crystal & case & theory & remark & Ir 4f7/2 core-electron binding energy (CEBE) from E_F on a scale anchored to one measured line [eV] & ΔBE(Ir 4f7/2) vs. the substrate peak [eV] \\
\hline
bare Ir(111) & surface Ir atom (bonded to 9 Ir, and to Cl of the adsorbate; level with the adsorbate-free surface's top heavy atom; one of 4 alike) beside reacted GaCl3 (split into Cl2Ga (on Ir) and Cl (on Ir)), coverage 0.98 per nm² & RPBE ΔSCF on r2SCAN+rVV10 geometries & its lab check passed, but had no case like this; other products may be lower & 60.48 & -0.33 \\